Task: estimate the r²SCAN result for Pt2Ga2Bi (space group I4/mmm, No. 139).
Answer: Bader volume averaged over Pt sites 22.3 Å3, Bader volume averaged over Ga sites 12.6 Å3 and Bader volume averaged over Bi sites 23.4 Å3

Q: What does r²SCAN give for GdMoO4F (space group P21/c)?
A: The Bader volume averaged over Gd sites is 13.9 Å3, the Bader volume averaged over Mo sites is 10.3 Å3, the Bader volume averaged over O sites is 15.5 Å3 and the Bader volume averaged over F sites is 14.4 Å3.

Q: What does r²SCAN+rVV10 give for SrSn4Se5 (space group Immm, No. 71)?
A: The Bader volume averaged over Sr sites is 19.1 Å3, the Bader volume averaged over Sn sites is 24.0 Å3 and the Bader volume averaged over Se sites is 32.4 Å3.

Q: What does r²SCAN give for Fe2Pd8Bi (space group C2/m, No. 12)?
A: The Bader volume averaged over Fe sites is 10.7 Å3, the Bader volume averaged over Pd sites is 16.2 Å3 and the Bader volume averaged over Bi sites is 18.8 Å3.

Q: What does r²SCAN+U give for Na2Ni(CO3)(SO4) (space group P2_1/m, No. 11)?
A: The Bader volume averaged over Na sites is 8.7 Å3, the Bader volume averaged over Ni sites is 9.4 Å3, the Bader volume averaged over C sites is 3.4 Å3, the Bader volume averaged over S sites is 3.5 Å3 and the Bader volume averaged over O sites is 16.1 Å3.

Task: estimate the r²SCAN result for PdAgZn2 (space group P4/mmm, No. 123).
Answer: Bader volume averaged over Pd sites 17.1 Å3, Bader volume averaged over Ag sites 17.7 Å3 and Bader volume averaged over Zn sites 12.1 Å3

Q: What does r²SCAN+rVV10 give for C4N2S2BrCl (space group Pnma)?
A: The Bader volume averaged over C sites is 9.1 Å3, the Bader volume averaged over N sites is 18.2 Å3, the Bader volume averaged over S sites is 21.5 Å3, the Bader volume averaged over Br sites is 35.4 Å3 and the Bader volume averaged over Cl sites is 29.1 Å3.

Task: estimate the r²SCAN result for LaAg2Zn9 (space group R-3m, No. 166).
Answer: Bader volume averaged over La sites 21.4 Å3, Bader volume averaged over Ag sites 19.9 Å3 and Bader volume averaged over Zn sites 15.1 Å3

Q: What does r²SCAN give for Zr8O2N (space group P-3m1, No. 164)?
A: The Bader volume averaged over Zr sites is 21.2 Å3, the Bader volume averaged over O sites is 11.6 Å3 and the Bader volume averaged over N sites is 11.8 Å3.

Task: estimate the r²SCAN result for HfFeSi2 (space group Immm, No. 71).
Answer: Bader volume averaged over Hf sites 13.0 Å3, Bader volume averaged over Fe sites 11.9 Å3 and Bader volume averaged over Si sites 15.4 Å3

Task: estimate the r²SCAN result for NbMo4Cr (space group P4/mmm, No. 123).
Answer: Bader volume averaged over Nb sites 14.5 Å3, Bader volume averaged over Mo sites 16.5 Å3 and Bader volume averaged over Cr sites 12.2 Å3

Q: What does r²SCAN give for MgPd3Au4 (space group C222, No. 21)?
A: The Bader volume averaged over Mg sites is 5.5 Å3, the Bader volume averaged over Pd sites is 16.8 Å3 and the Bader volume averaged over Au sites is 18.7 Å3.